Task: estimate the the Wannier-Mott model (on r2SCAN's masses and permittivity) result for orthorhombic La₂Te₂S [Cmc2₁] (remark: by the Wannier-Mott model).
Answer: calculated Eb of the optical-gap exciton 0.10 eV

Task: estimate the the Wannier-Mott model (on r2SCAN's masses and permittivity) result for triclinic BaGa₂SiSe₆ [P1] (remark: by the Wannier-Mott model).
Answer: calculated Eb of the optical-gap exciton 0.19 eV